DFT results

| Formula | Symmetry | Case | Theory | Maximum site-projected spin moment [Bohr magnetons] |
|---|---|---|---|---|
| La2FeCoO6 | R-3, no. 148 | uniaxial strain ∥ [0001]: -2.25% | LDA+U | 4.066 |